Calculated properties

Formula & Symmetry & Case & Theory & Remark & Result & experiment \\
\hline
cubic Laves phase Mo2Zr & - & - & GGA-PBEsol & - & unit cell dimension a 7.525 angstrom & a = 7.591 Å (Laves) \\
CdMgSTe & P3m1 & (11-20) surface, 4.3 Å film & PBE+D3 & - & CBM depth below vacuum 3.00 eV & - \\
HfSiC2 & R3m & - & HSE06@PBE & - & theoretical widest band gap in the vicinity of the Fermi level 2.092 eV; theoretical energy gap between occupied and unoccupied states 2.092 eV & - \\
lutetium niobate(001) & P21 & 10.7 Å thick film & GGA-PBEsol & - & theoretical minimum direct band gap 2.874 eV & - \\
chalcopyrite silver gallium sulfide(110) & - & 4.0 Å thick film & LDA & doubtful: it includes the strain energy of another functional's geometry & E_surf 0.50 J m⁻² & - \\
ScIn2Al3S3Te6 & - & sheet & PET-MAD-S 1.6 (machine-learned potential) & doubtful: the cell and its end members may not have kept one structure & enthalpy of mixing from the two-dimensional end members InAlSTe2 and ScAlSTe2 of the same structure type 8.404 meV/atom & - \\
InAlB4N6 & Cm & - & GGA-PBE & - & density of electronic states g(E) within roughly 0.4 eV on either side of the Fermi level 0.130 states/eV per atom & - \\
hcp zinc(10-11) & - & 8.3 Å thick film & LDA & - & electron work function 4.45 eV & Zn (hcp, P63/mmc): work function 4.33 eV (photoelectric) \\
alpha-GeTe & R3m & I substituting for Te, 1 in 16 & GGA-PBEsol & - & theoretical widest band gap in the vicinity of the Fermi level 0.358 eV; theoretical energy gap between occupied and unoccupied states 0.000 eV & undoped GeTe (R3m): optical gap 0.5 eV \\
tetragonal BiOBr & P4/nmm & - & PBE+D3(BJ) & - & εs 40.3 & - \\
Zr4Al2CN & P-3m1 & H substituting for C, 1 in 4 & GGA-PBEsol & - & unit cell dimension a 3.248 angstrom; lattice constant c 14.40 angstrom; average bond length at the dopant site (6 nearest neighbors) 2.353 angstrom; volumetric strain based on volume per atom -0.698 % & - \\
BiSbS3 & - & Si substituting for Bi in a sheet, 1 in 4 & GGA-PBE & doubtful: the moment doesn't fit the electron count, so bands are partly filled on this k-mesh & net magnetic moment of the simulation cell (spin only) 0.555 μB; largest local spin magnetic moment μ_spin 0.047 μB & - \\
MnSb & P63/mmc & (11-20) surface, 6.0 Å film & SevenNet-0 (machine-learned potential) & - & E_surf 0.94 J m⁻² & - \\
TaPt3 & Pmmn & (100) surface, 9.1 Å film & CHGNet 0.3.0 (machine-learned potential) & - & E_surf 0.81 J m⁻² & - \\
Na2PS3 & C2/m & (110) surface, 11.1 Å film & HSE06@PBE & - & theoretical bandgap energy 3.98 eV & - \\
ZnCaCd2Mg2O6 & Cm & - & GGA-PBEsol & - & bulk modulus B0 108 GPa & - \\
CaMg3H8 & Immm & neutral H vacancy (next to 1 Ca, 1 H and 2 Mg), 24-atom cell, from the pure elements & PET-OMat-S (machine-learned potential) & - & formation enthalpy 1.37 eV & - \\
TiZrLaKO6 & I-4 & - & r²SCAN & doubtful & electron effective mass 1.63 mₑ & - \\
In2Ga2SSe3 & Cm & sheet, 2 layers & PBE+rVV10L & doubtful & CBM depth below vacuum 4.80 eV & - \\
aluminum(110) & - & 4.3 Å thick film & GGA-PBEsol & - & E_surf 1.14 J m⁻² & Al (fcc, Fm-3m): mean surface energy 1.085 J/m² (polycrystal) \\
tungsten(111) & - & 3.6 Å thick film & GGA-PBE & - & electron work function 4.25 eV & work function 4.4 eV (single crystal, (111) face, clean surface) \\
eta-Sn4Au(001) & Ccce & 13.0 Å thick film & GGA-PBEsol & - & electron work function 4.25 eV & - \\
hafnium silicate(010) & Cmmm & 9.8 Å thick film & GGA-PBE & - & ionization energy 7.04 eV & - \\
wurtzite silicon carbide(10-10) & - & 13.3-Å-thick slab passivated with hydrogen & r²SCAN & - & CBM depth below vacuum 2.12 eV & - \\